DFT results

| Crystal | Symmetry | System | Functional | Remark | Result |
|---|---|---|---|---|---|
| Ca2AlGeP | P2_1/m, No. 11 | - | r2SCAN0 | - | calculated band gap 1.30 eV |
| B5N2P2As | I-4m2, No. 119 | - | GFN1-xTB (tight binding) | - | transverse speed of sound in a polycrystal 6.618 km/s; elastic Debye temperature 1018 K |
| Ti2Au3 | C2/m, No. 12 | - | DFT-HSE06 | - | calculated band gap 0.00 eV |
| Zr2N2O | I4/mmm | - | DFT-r2SCAN | - | formation energy -2.41 eV/atom |
| chalcopyrite zinc silicon nitride | - | - | DD-r2SCANH | - | calculated smallest direct gap 5.399 eV |
| Ta4CuAg2 | Cmmm | - | PET-OMat-S (machine-learned potential) | without LO-TO splitting | highest zone-center phonon 310 cm-1 |
| BaSrMg2 | P4/mmm | - | DFT-HSE06 | - | density of states within about 0.2 eV of the Fermi level 0.849 states/eV per atom; mean Fermi velocity 3.925 10⁵ m/s |
| Mn8FeCoGa2 | P-1, No. 2 | - | DFT-PBEsol | doubtful | bulk modulus 190 GPa |
| La3O4Br | P4/mmm, No. 123 | - | PET-MAD-S 1.6 (machine-learned potential) | - | volume 19.7 Å³/atom |
| ordered Ba0.25Ca0.75O | Cmmm, No. 65 | on the lattice of BaSr3O4 | DFT-HSE06 | - | calculated smallest direct gap 4.491 eV |
| NbIr | P4/mmm | -1.5% uniaxial strain along [100], other dimensions held | OFR2 | - | density of states within about 0.2 eV of the Fermi level 0.800 states/eV per atom; mean Fermi velocity 6.306 10⁵ m/s; energy relative to the unstrained cell 5.848 meV/atom; uniaxial stress, positive in tension -7.511 GPa |
| SrPb3Se4 | Cmmm, No. 65 | - | DFT (LDA) | - | lowest optical phonon at the zone centre (negative if imaginary) 37.61 cm⁻¹ |